We ran ωB97M-V/SMD//B3LYP-D4 on the first transition state in the aqueous oxidation of the Si-H bond of Si(SiH3)2(OH)-H (a cluster model of silicon) by H2O2 with HCl (3 further explicit waters, etchant at 1 mol/L, its parts already together, multistep oxidation; at this point: Si-O forms and H transfer) and found that its Si-H Wiberg bond order (bond to the leaving group) is 0.94, its intrinsic atomic orbital charge on the central Si is 0.61 e, its intrinsic atomic orbital charge on the leaving H is -0.12 e and its Si-O Wiberg bond order (forming bond) is 0.16.
We ran ωB97M-V/SMD//B3LYP-D4 on the transition state in the aqueous cleavage of the Si-H bond of SiH-H on an edge of a ten-atom cage cut from silicon and capped with H, as on a (100) face (a cluster model of silicon) by acid hydrolysis with H3O⁺ (3 further explicit waters, etchant at 1 mol/L, direct path with no adduct; at this point: Si-O forms, Si-H breaks and 2 H transfers) and found that its Si-H Wiberg bond order (bond to the leaving group) is 0.38, its intrinsic atomic orbital charge on the central Si is 0.48 e, its intrinsic atomic orbital charge on the leaving H is -0.22 e and its Si-O Wiberg bond order (forming bond) is 0.34.
We ran ωB97M-V/SMD//B3LYP-D4 on the first transition state in the aqueous cleavage of the Si-H bond of Si(OH)3-H by F⁻ with NH4⁺ (3 further explicit waters, etchant at 1 mol/L, its parts already together, associative path; at this point: Si-F forms) and found that its Si-H Wiberg bond order (bond to the leaving group) is 0.81, its intrinsic atomic orbital charge on the central Si is 1.66 e, its intrinsic atomic orbital charge on the leaving H is -0.25 e and its Si-F Wiberg bond order (forming bond) is 0.23.
When the second transition state in the aqueous cleavage of the Si-H bond of SiH2(NH2)-H (a cluster model of hydrogen-rich nitride or polysilazane) by HF2⁻ (3 further explicit waters, etchant at 1 mol/L, associative path; at this point: Si-F forms) is calculated with ωB97M-V/SMD//B3LYP-D4, the Si-H Wiberg bond order (bond to the leaving group) is 0.84, the intrinsic atomic orbital charge on the central Si is 1.04 e, the intrinsic atomic orbital charge on the leaving H is -0.24 e and the Si-F Wiberg bond order (forming bond) is 0.16.